Simulation summary

| Crystal | Symmetry | Theory | Volume per atom [Å³ per atom] |
|---|---|---|---|
| orthorhombic C4CuN4Ni | Cmmm | r²SCAN | 17.1 |